At the r2SCAN level, SrAuGa2Ge (space group Imm2, #44) shows an Au 5d orbital occupancy per atom of 9.6, a centroid of the occupied Au 5d PDOS (EF = 0) of -5.25 eV, a Ga 4s orbital occupancy per atom of 1.3, a centroid of the occupied Ga 4s PDOS (EF = 0) of -6.18 eV, a Ga 4p orbital occupancy per atom of 2.3 and a centroid of the occupied Ga 4p PDOS (EF = 0) of -3.31 eV.

At the r2SCAN level, Sr2PdGa2 (space group C2/m, #12) shows a Pd 4d orbital occupancy per atom of 9.4, a centroid of the occupied Pd 4d PDOS (EF = 0) of -3.25 eV, a Ga 4s orbital occupancy per atom of 1.5, a centroid of the occupied Ga 4s PDOS (EF = 0) of -5.96 eV, a Ga 4p orbital occupancy per atom of 2.6 and a centroid of the occupied Ga 4p PDOS (EF = 0) of -1.74 eV.